First-principles data

## WNi2Al (Fm-3m)
DFT (r2SCAN) results
bulk modulus K: 231 GPa